Computed values

- amorphous 1:4:1 indium-gallium-zinc oxide, O atom (bonded to 2 In, 1 Ga and 1 Zn; 3.52 Å from the defect) at an O vacancy (charge +2; the missing O was bonded to 3 Ga; nearest metals Ga at 2.4 Å, Ga at 2.8 Å, Ga at 2.9 Å, Ga at 3.2 Å and Ga at 3.3 Å): LAK on r2SCAN geometries (remark: such values missed their lab check; a learned potential made the glass; includes a lasting rearrangement of the glass) NQCC C_Q for ¹⁷O 2.26 MHz
- polar orthorhombic HfO₂ (space group 29) with cation-site Lu at 6.25% and compensating O vacancies on 1.56% of the O sublattice, (001) film at 0% biaxial strain, one quasi-random Hf30Lu2O63 cell, uniform polarization reversal with oxygen crossing the cation planes, through Pbcm: DFT-r2SCAN (remark: not checked against measurements) activation barrier for ferroelectric switching 182.6 meV per formula unit, ΔE(reversed − initial), same dopant site occupancy 2.6 meV per formula unit, spontaneous polarisation along c, taken as half the switched charge 68.4 μC/cm2